Computed values

Task: estimate the HSE06 ΔSCF on r2SCAN+rVV10 geometries result for a C atom (bonded to 3 H and C) of intact adsorbed BuSH on bare Si(100), with buckled dimers (p(2×2)) (coverage 0.85 per nm²) (remark: not checked against measurements).
Answer: core-level C 1s binding-energy shift (relative to C bonded to 3 H and C in gaseous BuSH) -0.87 eV

Task: estimate the RPBE ΔSCF on r2SCAN+rVV10 geometries result for a C atom (in C3H9Si; bonded to 3 H and Si; one of 3 alike) of reacted SiMe3(OMe) (split into C3H9Si (on O) and CH3O (on Mo)) on Mo(110), with half a layer of O in threefold hollows (2×1) (coverage 0.89 per nm²) (remark: not checked against measurements; other products may be lower).
Answer: core-level C 1s binding-energy shift (relative to C bonded to 3 H and Si in gaseous SiMe3(OMe), after adding the adsorbate-free surface's work function) -0.61 eV

Q: What does PBEsol ΔSCF on r2SCAN+rVV10 geometries give for a C atom (bonded to 3 H and C) of intact adsorbed Si(nPr)Cl3 on clean (0001) surface of ruthenium (coverage 0.99 per nm²) (remark: not checked against measurements; at best metastable, as a reacted form is lower)?
A: The core-level C 1s binding-energy shift (relative to C bonded to 3 H and C in gaseous Si(nPr)Cl3, after adding the adsorbate-free surface's work function) is -1.24 eV.

Q: What does PBEsol ΔSCF on r2SCAN+rVV10 geometries give for a C atom (in C4H10Ga; bonded to 3 H and C; one of 2 alike) of reacted GaEt3 (split into C4H10Ga (on O) and C2H5 (on Si)) on dehydrated amorphous SiO$_{2}$ with strained, exposed Si sites and 1.4 free OH/nm² (coverage 0.69 per nm²) (remark: not checked against measurements; one small patch, and a learned potential made the glass; the surface is metastable, as it has a lower form; other products may be lower)?
A: The core-level C 1s binding-energy shift (relative to C bonded to 3 H and C in gaseous GaEt3) is -0.10 eV.

Task: estimate the HSE06 ΔSCF result for a C atom (bonded to 4 Si at 1.88 to 1.89 Å; 6.8 Å into the 4H-SiC from the interface) in a stack of SiO2 on 4H-SiC(11-20) (remark: atoms' shifts narrowly missed their lab check; one small model of the interface).
Answer: core-level C 1s binding-energy shift (relative to the mean line inside the 4H-SiC) 0.01 eV

Task: estimate the PBEsol ΔSCF on r2SCAN+rVV10 geometries result for a C atom (bonded to H and 2 N; C-N 1.33 to 1.34 Å) of intact adsorbed 1,2,4-triazole on amorphous HfO$_{2}$ with a surface OH density of 6.7 nm⁻² (coverage 0.84 per nm²) (remark: not checked against measurements; one small patch, and a learned potential made the glass; less sure, as electrons probably drifted into a level that the hole pulls down).
Answer: core-level C 1s binding-energy shift (relative to C bonded to H and 2 N in gaseous triazole, 1.32 and 1.34 Å from its heavy neighbours) -1.10 eV

Q: What does RPBE ΔSCF on r2SCAN+rVV10 geometries give for a C atom (in C4F5; bonded to 2 F and C, and to Ir of the surface) of reacted hexafluorobutadiene (split into F (on Ir) and C4F5 (on Ir and O)) on Ir(111) slab with a p(2×2) array of O adatoms in threefold fcc positions (¼ monolayer) (coverage 0.98 per nm²) (remark: not checked against measurements; other products may be lower)?
A: The core-level C 1s binding-energy shift (relative to C bonded to 2 F and C in gaseous C4F6, after adding the adsorbate-free surface's work function) is -2.96 eV.

Task: estimate the PBEsol ΔSCF on r2SCAN+rVV10 geometries result for a C atom (bonded to 3 H and Ga; one of 2 alike) of intact adsorbed GaMe3 on F/a-Al$_{2}$O$_{3}$ at 7.2 F atoms nm⁻² (coverage 0.90 per nm²) (remark: not checked against measurements; one small patch, and a learned potential made the glass; the surface is metastable, as it has a lower form; at best metastable, as a reacted form is lower; a bond of the surface opens).
Answer: core-level C 1s binding-energy shift (relative to C bonded to 3 H and Ga in gaseous GaMe3) 0.31 eV